Computed values

Cu in Fm-3m, F-F pair (F on Cu's site), 108-site supercell, 5.12 Å apart, on lattice sites 4.37 Å apart, sharing no host neighbours by r²SCAN => relaxation volume difference ΔΩ_rel (pair minus sum of isolated defects) 0.1 Å3, maximum displacement d_max of the host atoms 0.07 Å, F Bader charge -0.75 e, distance from fluorine to the closest copper atom (lesser of 2 distinct values) 2.23 Å, minimum F–Cu separation (largest of its 2 different values) 2.28 Å, F displacement from the ideal lattice site (smaller of 2 distinct values) 0.38 Å